Calculated properties

crystal  system  theory  remark  result
Ge_Sc in Al3Sc(111) (Al/Sc-terminated, site depth 2.6 Å)  -  RPBE on rescaled rev-vdW-DF2 geometries  the same calculation in rev-vdW-DF2 missed its lab check on pure metals  formation energy of substitutional Ge on the Sc site (referenced to the elemental solids) 2.41 eV; energy of segregation from the corresponding site 4.9 Å deep to this site (negative if favorable) -0.42 eV
bare Cu(111)  F atom (bonded to C; F-C 1.36 Å; one of 4 alike) of intact adsorbed hexafluorobutadiene, coverage 1.14 per nm²  r²SCAN ΔSCF on r²SCAN+rVV10 geometries  not checked against measurements  F 1s binding energy plus the adsorbate-free surface's work function, minus the 1s binding energy of F bonded to C in gaseous C4F6 at 1.31 Å from its heavy neighbor -4.11 eV; initial-state part of the F 1s shift (relative to F bonded to C in gaseous C4F6, 1.31 Å from its heavy neighbour, after adding the adsorbate-free surface's work function) -1.50 eV; final-state (screening) part of the F 1s shift (relative to F bonded to C in gaseous C4F6, 1.31 Å from its heavy neighbour, after adding the adsorbate-free surface's work function) -2.61 eV